Calculated properties

A Ga atom (bonded to 4 O; 3.76 Å from the defect) at interstitial H (charge +1; as a hydroxyl; nearest metals Zn at 2.3 Å, Zn at 2.4 Å, Zn at 2.4 Å, Ga at 2.6 Å and Zn at 3.1 Å) in amorphous Ga-Zn oxide (Ga:Zn = 1:5) was studied in HSE06 on r²SCAN geometries (remark: such values missed their lab check; a learned potential made the glass; includes a lasting rearrangement of the glass), where its quadrupole coupling C_Q of ⁷¹Ga equals 20.5 MHz.
Within HSE06 ΔSCF on r²SCAN+rVV10 geometries, a Ge atom (in GeH3; bonded to 3 H, and to O of the surface) of reacted GeH4 (split into GeH3 (on O) and H (on Zn)) on bare wurtzite ZnO(10-10) (coverage 0.75 per nm²) (remark: its lab check passed, but had no case like this; a 3p hole stands in for the 3d one; other products may be lower) is found to have a core-level Ge 3d5/2 binding energy (from the vacuum level of the adsorbate-free surface, calibrated to one measured line) of 36.61 eV.
the transition state for the gas-phase ligand-exchange reaction IrF₆ + In(CH₃)₃ → Ir(CH₃)F₅ + In(CH₃)₂F (quartet path, step 2 of 2) was studied in ωB97X-D3(BJ), where its Ir-F distance (bond that the reaction breaks) equals 2.36 Å, its Ir-F Mayer bond order (bond that the reaction breaks) equals 0.23, its In-C distance (bond that the reaction breaks) equals 4.45 Å, its In-C Mayer bond order (bond that the reaction breaks) equals 0.00, its Ir-C distance (bond that the reaction forms) equals 2.63 Å and its Ir-C Mayer bond order (bond that the reaction forms) equals 0.45.
SiH₃SiH₂SiH₂ on Si-terminated PtSi(011) (cell axes b < a < c) pre-covered with 6.3 Cl/nm² (1.58 nm² cell) was studied in rev-vdW-DF2 (remark: this method missed its lab check on clean surfaces), where its formation energy (against SiH4(g) and H2(g)) equals -0.01 eV and its change in adsorption energy from the clean surface (positive if weaker) equals 1.05 eV.
Within PBEsol, sulfur-site nitrogen (N(S)) in 2H-WS₂ (P6₃/mmc) (2H polytype, at the measured lattice, charge 0, C3v symmetry, local vibrational mode: the highest of 3) is found to have a harmonic wavenumber of 600 cm-1.
Within r²SCAN+rVV10, a bilayer of GaSe-type GaInSe2 (Se-Ga-In-Se from the bottom) on SnSe2 sliding from AbC AccA to AbC BaaB stacking (sites lettered from the bottom, anions in capitals, strained to a common lattice) (remark: not checked against measurements) is found to have an interlayer binding energy (in AbC AccA stacking) of 15.31 meV/Å², a sliding barrier (out of AbC AccA stacking) of 18.51 meV per unit cell, a sliding barrier per area (out of AbC AccA stacking) of 1.447 meV/Å² and a sliding barrier (out of AbC BaaB stacking) of 13.83 meV per unit cell.
A Ga atom (bonded to 4 O; 3.29 Å from the defect) at an O vacancy (charge 0; the missing O was bonded to 2 Ga and 1 Zn; nearest metals Ga at 1.5 Å, Ga at 1.5 Å, Zn at 2.3 Å, Ga at 2.9 Å and Ga at 3.3 Å) in amorphous gallium-zinc oxide (2:1 Ga:Zn) was studied in HSE06 on r²SCAN geometries (remark: such values missed their lab check; a learned potential made the glass), where its quadrupole coupling C_Q of ⁷¹Ga equals -15.4 MHz.
Cadmium-site boron (B(Cd)) in magnesium cadmium telluride Mg₃CdTe₄ (P4̄3m) (an ordered alloy) was studied in DD-RSH-CAM (remark: spin-orbit coupling matters here, and is left out; this method missed its lab check), where its transition level above valence band (+1/-1) equals 2.65 eV and its transition level below conduction band (+1/-1) equals 0.71 eV.
Within r²SCAN+rVV10//rev-vdW-DF2, SiH₃SiHSiH₃ adsorbed on Si-terminated Mo₃Si(110) precovered with 7.4 Br per nm² (1.35 nm² cell) (remark: the same calculation in rev-vdW-DF2 missed its lab check on clean surfaces; the layer rearranges into a higher form than its reference, and a lower one may exist) is found to have a formation energy (against SiH4(g) and H2(g)) of 0.60 eV.
Within LDA on r²SCAN+rVV10 geometries, a free-standing (10-10) film of 6 cation layers cut from wurtzite (P63mc) GaN (2×1 cell, bare, doped with 1 Y for Ga per 33 Å² cell, dopants in the second cation layer) (remark: not checked against measurements) is found to have a solution energy (taking up rock-salt YN and giving off wurtzite GaN) of 1.135 eV per Y and a change on doping in the vacuum-level step (face near the dopants minus far face) of -0.50 eV.
An H atom (neighbours Ga at 1.77 Å (which has 4 O), In at 2.14 Å (5 O), In at 2.30 Å (6 O); nearest O at 2.39 and 2.44 Å) at interstitial H (charge -1; as H on metal; nearest metals Ga at 1.8 Å, In at 2.1 Å, In at 2.3 Å, In at 3.0 Å and Ga at 3.3 Å) in amorphous indium-gallium oxide (1:1 In:Ga) was studied in r2SCAN (remark: such values missed their lab check, which had only other elements; a learned potential made the glass; usually not the lowest form at this charge), where its quadrupole coupling C_Q of ²H equals 0.032 MHz and its field-gradient asymmetry η equals 0.80.
Within optB88-vdW//rev-vdW-DF2, CH₃CH₂OH* → CH₃CH₂O* + H* on Ru(0001) precovered with 2.9 CH₂CHCH₂/nm² (1.02 nm² cell) (remark: the same calculation in rev-vdW-DF2 missed its lab check on clean surfaces' barriers) is found to have an activation barrier from the adsorbed reactant of 0.43 eV and a reverse activation barrier from the separately adsorbed products of 1.12 eV.
Within r²SCAN on HSE06 geometries, C on Al's site next to Zr on Al's site in alpha-Al2O3 (R-3c) (charge -1, spin 1/2, about C1 symmetry, nucleus: Al with 6 O at 1.81 to 1.97 Å, 2.68 Å from the atom with the most spin) (remark: this charge is never the stable one) is found to have a quadrupole coupling eQVzz/h of ²⁷Al of -2.80 MHz and a net spin on the atom (in its Voronoi cell) of 0.013 electrons.
Within RPBE + harmonic transition-state theory on rescaled r²SCAN geometries and vibrations, fluorine interstitial migration in tantalum nitride Ta₅N₆ (P6₃/mcm) (in the fastest direction, along [001]) (remark: not checked against measurements; the real crystal is probably full of vacancies, unlike this ideal one; one saddle of the network is mostly a move of host atoms, with an assumed prefactor; most of the impurity would be trapped at vacancies, so a measured diffusivity would be lower) is found to have a log10 of the diffusivity in m²/s (100 °C) of -37.4, a log10 of the diffusivity in m²/s (400 °C) of -23.8, a log10 of the diffusivity in m²/s (800 °C) of -17.5, an activation energy of diffusion (Arrhenius slope at 400 °C) of 2.26 eV and a log10 of the diffusion prefactor D0 in m²/s (400 °C) of -6.9.
Within r²SCAN on HSE06 geometries, the complex formed by oxygen-site fluorine and hydrogen at an interstitial site (F(O)–Hᵢ) in zircon-type ZrSiO₄ (charge +1, spin 1/2, about C1 symmetry, nucleus: Si with 4 O at 1.60 to 1.73 Å, 3.11 Å from the atom with the most spin) (remark: this charge is never the stable one; the isotropic part lacks core polarization) is found to have an isotropic ²⁹Si hyperfine coupling a of -2.83 MHz and an axial ²⁹Si hyperfine coupling b (A∥ = a + 2b) of -0.30 MHz.
Within r²SCAN with a full core hole, an O atom (of a hydroxyl; neighbours Zn at 2.00 Å (which has 4 O), Zn at 2.06 Å (4 O), Zn at 2.11 Å (4 O); H at 0.987 Å; 0.99 Å from the defect) at interstitial H (charge +1; as a hydroxyl; nearest metals Zn at 2.4 Å, Zn at 2.4 Å, Zn at 2.7 Å, In at 2.8 Å and Ga at 2.9 Å) in amorphous InGaZnO4 of low density (5.24 g/cm³) (1 eV broadening, energy scale calibrated to ZnO's measured peak) (remark: such values missed their lab check; a learned potential made the glass; includes a lasting rearrangement of the glass) is found to have an onset of the O K-edge absorption (where the cross-section reaches 0.25 Mb) of 533.54 eV, a centroid of the O K-edge absorption (over 528 to 548 eV) of 539.44 eV, a peak energy of the O K-edge absorption (1st of 3 peaks) of 536.8 eV, a peak energy of the O K-edge absorption (2nd of 3 peaks) of 538.5 eV and a peak energy of the O K-edge absorption (3rd of 3 peaks) of 545.3 eV.
Within PBEsol ΔSCF on HSE06 geometries, a C atom (bonded to 1 C at 1.46 Å and 3 Si at 1.89 to 1.91 Å; bonded to the added C; 0.3 Å into the 4H-SiC from the interface) at interstitial C (charge -1; spin moment 1 μB; 1.1 Å into the amorphous SiO2 from the interface) in a stack of SiO₂ on (11̄00) 4H-SiC (remark: atoms' shifts narrowly missed their lab check; one small model of the interface; includes a wider rearrangement of the stack; atoms move off their sites) is found to have an initial-state part of the C 1s shift (relative to the same atom without the defect) of -1.18 eV and a final-state (screening) part of the C 1s shift (relative to the same atom without the defect) of 0.04 eV.
A C atom (in C8H25N4Sn; bonded to 3 H and N; C-N 1.45 Å; one of 6 alike) of reacted Sn(NMe2)4 (turned into C8H25N4Sn (with H from the slab, on Hf and O)) on hydroxylated monoclinic HfO2(-111), with 2.3 terminal OH, 2.3 bridging OH and 2.3 H2O per nm² (coverage 0.76 per nm²) was studied in HSE06 ΔSCF on r²SCAN+rVV10 geometries (remark: its lab check passed, but had no case like this; other products may be lower), where its core-level C 1s binding energy (from the vacuum level of the adsorbate-free surface, calibrated to one measured line) equals 290.26 eV.
The complex formed by zirconium-site germanium and zirconium-site titanium (Ge(Zr)–Ti(Zr)) in monoclinic ZrO₂ (charge +1, spin 1/2, about C1 symmetry, nucleus: Zr with 7 O at 2.02 to 2.32 Å, 2.23 Å from the atom with the most spin) was studied in r²SCAN on HSE06 geometries (remark: a lower, rearranged state exists), where its quadrupole coupling eQVzz/h of ⁹¹Zr equals -29.3 MHz and its net spin on the atom (in its Voronoi cell) equals -0.007 electrons.
Within non-spin-polarized r²SCAN+rVV10//rev-vdW-DF2, CH₃NH* → CH₂NH* + H* on NiSi(010) (remark: the same calculation in rev-vdW-DF2 missed its lab check; these minima needn't be the lowest) is found to have a forward barrier from the local minimum just before the transition state of 0.526 eV and a reverse barrier from the local minimum just after the transition state of 0.017 eV.
Magnesium-site chromium (Cr(Mg)) in magnesium zinc selenide MgZn₃Se₄ (P4̄3m) (an ordered alloy) was studied in r²SCAN with HSE06 band edges (remark: this method missed its lab check), where its lowest stable charge equals -1 e.
Within r2SCAN, O at an interstitial site in amorphous In-Ga-Zn oxide (In:Ga:Zn = 1:4:1 at. ratio) (charge -2, as an oxide ion, with O bonded to Ga at 1.88 Å, Zn at 1.99 Å, Zn at 2.06 Å, Ga at 2.22 Å) (remark: a learned potential made the glass) is found to have a highest harmonic wavenumber of the defect's atoms, with the host held of 543 cm-1 and a Bader charge of that O of -1.30 e.
Within r²SCAN+rVV10 on rescaled rev-vdW-DF2 geometries, Nb in place of one Cu atom 4.1 Å below the Cu(111) surface (remark: the same calculation in rev-vdW-DF2 missed its lab check on pure metals) is found to have a substitution energy (Nb taken from solid Nb, Cu returned to solid Cu) of 1.38 eV.
dissociative electron capture by gaseous TaCl₄(OSiH₃) to give TaCl₃(OSiH₃)⁻ and atomic chlorine was studied in CCSD(T)//ωB97X-D3(BJ) (remark: not checked against measurements), where its thermochemical threshold energy at 0 K equals 2.00 eV.